With optB88-vdW, we obtain for a neutral As vacancy (V_As) in Ca2AsH (No. 63) (32-atom supercell, referenced to the pure elements) (remark: doubtful: it includes the strain energy of another functional's geometry) a formation energy of 4.63 eV.